## bare wurtzite ZnO(10-10), ordered monolayer of the carboxylic acid C12H25NO2 (R-COOH → RCOO* + H*, R = 11-aminoundecyl, H* on a surface anion), 3.98 molecules per nm², 2 per cell
rev-vdW-DF2 results
remark: this kind of calculation missed its lab check; such changes were mostly too negative
work function change upon coating (vacuum level shift, no band bending): -1.85 eV

## bare Pd(111), ordered monolayer of the amine C6H7N (R-NH2 → RNH2*, R = phenyl), 3.81 molecules per nm², 2 per cell
BEEF-vdW on rev-vdW-DF2 geometries results
remark: this kind of calculation missed its lab check; r2SCAN+rVV10's magnetism here may be an artefact; such changes were mostly too negative
ΔWF upon coating: -2.03 eV

## bare Re(0001) substrate, ordered monolayer of the carboxylic acid C5H10O2 (R-COOH → RCOO* + ½ H2, R = butyl), areal density 4.36 nm⁻², 2-molecule supercell
r2SCAN+rVV10 on rev-vdW-DF2 geometries results
remark: this kind of calculation missed its lab check; such changes were mostly too negative
ΔWF upon coating: -1.63 eV

## bare Au(111) substrate, ordered monolayer of the sulfonic acid C4H10O3S (R-SO3H → RSO3* + ½ H2, R = butyl), areal density 3.92 nm⁻², 2-molecule supercell
BEEF-vdW on rev-vdW-DF2 geometries results
remark: this kind of calculation missed its lab check; such changes were mostly too negative; without the herringbone reconstruction
ΔWF upon coating: -0.06 eV

## bare RuAl(110), ordered monolayer of the alkyne C8H6 (R-C≡CH → RCC* + ½ H2, R = phenyl), 3.99 molecules per nm², 2 per cell
optB88-vdW on rev-vdW-DF2 geometries results
remark: this kind of calculation missed its lab check; r2SCAN+rVV10's magnetism here may be an artefact; such changes were mostly too negative; noisy by about 0.05 eV
ΔWF upon coating: -1.15 eV

## clean AlN(10-10) surface, ordered monolayer of the carboxylic acid C13H10O2 (R-COOH → RCOO* + H*, R = biphenyl-4-yl, H* on a surface anion), areal density 2.59 nm⁻², 2-molecule supercell
rev-vdW-DF2 results
remark: this kind of calculation missed its lab check; such changes were mostly too negative
work function change upon coating (vacuum level shift, no band bending): -1.47 eV

## clean rutile TiO2(110), ordered monolayer of the thiol C6HF5S (R-SH → RS* + H*, R = pentafluorophenyl, H* on a surface anion), areal density 2.09 nm⁻², 2-molecule supercell
BEEF-vdW on rev-vdW-DF2 geometries results
remark: this kind of calculation missed its lab check; sensitive to the slab's thickness; such changes were mostly too negative
work function change upon coating (vacuum level shift, no band bending): 0.08 eV

## Si(110), with one H on each top Si atom, ordered monolayer of the alkyne C14H26 (Si-H* + R-C≡CH → Si-CH=CHR*, R = dodecyl), 4.79 molecules per nm², 2 per cell
optB88-vdW on rev-vdW-DF2 geometries results
remark: this kind of calculation missed its lab check; such changes were mostly too negative
work function change upon coating (vacuum level shift, no band bending): -1.04 eV

## clean rutile GeO2(110), ordered monolayer of the sulfonic acid C18H38O3S (R-SO3H → RSO3* + H*, R = octadecyl, H* on a surface anion), areal density 4.2 nm⁻², 3-molecule supercell
r2SCAN+rVV10 on rev-vdW-DF2 geometries results
remark: this kind of calculation missed its lab check; sensitive to the slab's thickness; such changes were mostly too negative; not every molecule is bonded to the surface; protons moved, so the layer isn't quite the equation's product
work function change upon coating (vacuum level shift, no band bending): -2.26 eV

## clean rutile SnO2(110), ordered monolayer of the thiol C6H6S (R-SH → RS* + H*, R = phenyl, H* on a surface anion), areal density 4.66 nm⁻², 2-molecule supercell
BEEF-vdW on rev-vdW-DF2 geometries results
remark: this kind of calculation missed its lab check; sensitive to the slab's thickness; such changes were mostly too negative; may be far off, as the layer closes the slab's gap
work function change upon coating (vacuum level shift, no band bending): -2.20 eV

## bare Ag(111) substrate, ordered monolayer of the carboxylic acid C12H22O2 (R-COOH → RCOO* + ½ H2, R = undec-10-enyl), areal density 4.63 nm⁻², 1-molecule supercell
optB88-vdW on rev-vdW-DF2 geometries results
remark: this kind of calculation missed its lab check; such changes were mostly too negative; noisy by about 0.05 eV
ΔWF upon coating: -0.14 eV

## bare Ti(0001) substrate, ordered monolayer of the phosphonic acid C18H39O3P (R-PO(OH)2 → RPO3H* + ½ H2, R = octadecyl), areal density 4.49 nm⁻², 1-molecule supercell
optB88-vdW on rev-vdW-DF2 geometries results
remark: this kind of calculation missed its lab check; r2SCAN+rVV10's magnetism here may be an artefact; such changes were mostly too negative; noisy by about 0.05 eV; without spin, though the layer may be magnetic
ΔWF upon coating: -2.09 eV